Calculated properties

formula  space group  theory  remark  result
BaCoF5  C2/m  DFT-HSE06  -  highest Co on-site moment magnitude within atom-centered spheres 3.14 μB; highest F on-site moment magnitude within atom-centered spheres 0.15 μB
cubic TiCoBi  F-43m  r²SCAN+SOC  -  split-off energy Δ_so 0.15 eV; spin-orbit-induced spin splitting in the valence band 0.00 meV; SOC-induced conduction-band spin splitting 29 meV; linear spin-splitting coefficient of the conduction band 0.24 eV Å
orthorhombic Ba(H2PO2)2  Ccce  r²SCAN+rVV10  -  hole effective mass along [100] 0.99 m_0; hole effective mass along [010] 1.7 m_0; hole effective mass along [001] 8.6 m_0
cubic Y3GaN  Pm-3m  DFT-r2SCAN  metallic, and in good metals electrons carry most of the heat  electronic heat conductivity λ_e at room temperature by the Wiedemann–Franz–Lorenz law 27 W/(m·K); B/G ratio 1.33; longitudinal wave speed c_L 5.89 km/s; shear sound velocity 3.61 km/s; average speed of sound 3.99 km/s; Debye temperature θ_D 428 K; κ_ph,min 0.95 W/(m·K)
tetragonal TaV2Al  P4/mmm  DFT-r2SCAN  -  tantalum 5d density of states at the Fermi energy per eV per tantalum atom 0.37; vanadium 3d density of states at the Fermi energy per eV per vanadium atom 0.22; aluminum 3p density of states at the Fermi energy per eV per aluminum atom 0.020
rhombohedral Y2FeIr3  R-3m  DFT-r2SCAN  -  shear modulus of elasticity 73.6 GPa; Young's modulus 194 GPa; lateral contraction ratio ν 0.32; mass density 12.8 g/cm³; incompressibility K 178 GPa; A_U 0.51
triclinic C28H28N2Ni2O14  P-1  DFT-HSE06  -  calculated VBM–CBM gap 3.61 eV
monoclinic C4H12Br4CuN2  C2/c  r²SCAN+rVV10  -  E_hull 109 meV/atom; cohesive energy (E_coh) 3.73 eV per atom; mass density 2.74 g/cm³